DFT results

AsHf4Mg4Sb3 (space group No. 38) was studied in r2SCAN+rVV10 (remark: doubtful: it includes the strain energy of another functional's geometry), where its energy of mixing ΔE_mix (reference states: MgHfSb and MgHfAs, both in space group I4/mmm) equals 14.40 meV/atom.